CuLa3O5 (P1) | DFT-r2SCAN | net moment 0.0 μB/atom
Ga4Cu3Cr3V9SiC4 (R3) | DFT-r2SCAN | largest atomic moment 1.45 μB | magnetisation 0.00 T | size of the spin polarisation at Fermi level 0.00 % | lead of parallel spins over the best other order -5.3 meV per magnetic atom
InRhRuSb4 (Cc) | r2SCAN+rVV10 | energy of formation -0.3 eV/atom
Mo2ZrO6 (P21/c) | DFT-r2SCAN | energy of formation -2.5 eV/atom
Al3YN4 (Cm) | DFT-r2SCAN | shear modulus 64 GPa | Young's modulus 171 GPa
ReYN3 (Pnma), (100) slab | DFT-r2SCAN | work function 4.2 eV
AlMnTh (Imma), (121) slab | DFT-r2SCAN | work function 3.6 eV
AuSn2SiAs3 (Pc) | r2SCAN+rVV10 | density 6.95 g/cm³ | energy above competing phases 70 meV/atom | cohesive energy 3.59 eV/atom | states at Fermi level 0.20 per eV per atom
Sn2GeO6 (P21/c) | r2SCAN+rVV10 | density 6.79 g/cm³ | energy above competing phases 32 meV/atom | cohesive energy 5.03 eV/atom
Mo3B (P2/m) | DFT-r2SCAN | density 9.55 g/cm³ | energy above competing phases 19 meV/atom | cohesive energy 6.01 eV/atom | states at Fermi level 0.54 per eV per atom
sulfur (P4/n) | rev-vdW-DF2 | density 1.89 g/cm³ | energy above competing phases 21 meV/atom; vs experiment: S (Fddd): density = 2.1 g/cm³ (293 K)
BeZnMgO3 (P1) | DFT-r2SCAN | energy of formation -2.5 eV/atom
NbAs (Pnma) | DFT-r2SCAN | energy of formation -0.7 eV/atom
GaLaTe3 (P4/mmm) | r2SCAN+rVV10 | energy of formation -1.0 eV/atom
InCrF6 (R-3) | DFT-r2SCAN | volume 13 Å³/atom
Ti4CrAl3 (P4/mmm), double counting: fixed, bands: pbesol, kelvin: 600 | PBEsol+DMFT at 600 K with a fixed double counting, paramagnetic | paramagnet's gap by DMFT 0.0 eV | mass enhancement by DMFT 2.01 | electronic heat capacity coefficient γ by DMFT, per formula unit 68.6 mJ/(mol K²) | lasting local moment by DMFT 2.07 μB | instantaneous local moment by DMFT 2.83 μB